DFT results

rVV10 gives P₄Se₃ (space group R-3m, no. 166) a formation energy of 0.1 eV per atom. SCAN+rVV10 gives MoZr₃Nb₂N₆ (space group P-6m2, no. 187) a formation energy of -1.5 eV per atom. DFT-LDA gives W₃Ge₂Si₄ (space group C222, no. 21) (remark: doubtful: it includes the strain energy of another functional's geometry) a formation energy of -0.2 eV per atom. r2SCAN meta-GGA gives HfZr2GeO8 (space group Cmm2) a formation energy of -3.2 eV per atom. DFT (PBEsol) gives ScAg₅ (space group F-43m, no. 216) a formation energy of -0.1 eV per atom. SOGGA predicts that Al2TeSe4 (space group I4/m) has a formation energy of -0.6 eV per atom. DFT-LDA predicts that PtIr₂Cu₃ (space group P-6m2, no. 187) has a formation energy of 0.1 eV per atom. AM05 predicts that TiRu₆P₄ (space group P-6m2, no. 187) has a formation energy of -0.7 eV per atom. DFT-LDA gives In₆AsP₃Sb₂ (space group P1, no. 1) (remark: doubtful: it includes the strain energy of another functional's geometry) a formation energy of -0.1 eV per atom. r²SCAN+rVV10 predicts that Ga6P3SbAs2 (space group Cm) has a formation energy of -0.4 eV per atom. LAK gives NaLaIn₂I₆ (space group R3, no. 146) (remark: doubtful: it includes the strain energy of another functional's geometry) a formation energy of -1.4 eV per atom. DFT-LDA gives WRhCu₂ (space group P4/mmm, no. 123) a formation energy of 0.3 eV per atom. optB86b-vdW gives In₂Sc₃P₃N₂ (space group C2/m, no. 12) (remark: doubtful: it includes the strain energy of another functional's geometry) a formation energy of -0.8 eV per atom. SevenNet-0 (machine-learned potential) predicts that W2Ge (space group P-3m1) has a formation energy of 0.0 eV per atom. DFT-LDA predicts that NiZnTe (space group P4/nmm) (remark: doubtful: it includes the strain energy of another functional's geometry) has a formation energy of -0.1 eV per atom. MS0 gives HfTiSe₂Te₂ (space group P2/m, no. 10) (remark: doubtful: it includes the strain energy of another functional's geometry) a formation energy of -1.0 eV per atom. MACE-MPA-0 (machine-learned potential) gives Au₂Sb (space group P6₃/mmc, no. 194) a formation energy of 0.0 eV per atom. HSE06 hybrid DFT gives WCo2Ni (space group P4/mmm) (remark: doubtful: it includes the strain energy of another functional's geometry) a formation energy of 0.5 eV per atom. PET-OMAD-S (machine-learned potential) predicts that In2BiAs (space group I-42d) has a formation energy of -0.1 eV per atom. revTPSS gives RbAlO₂ (space group I-42d, no. 122) a formation energy of -2.6 eV per atom. TM predicts that Ca₂PtSe (space group P4/mmm, no. 123) has a formation energy of -1.2 eV per atom. revTPSS predicts that Mg₄ZnO₅ (space group I4/mmm, no. 139) (remark: doubtful: it includes the strain energy of another functional's geometry) has a formation energy of -2.5 eV per atom. DFT (PBEsol) gives Ni₃PtAl₄ (space group Pmmm, no. 47) a formation energy of -0.7 eV per atom. HSE06 hybrid DFT gives Hf4CB3 (space group P4/mmm) (remark: doubtful: it includes the strain energy of another functional's geometry) a formation energy of -0.6 eV per atom.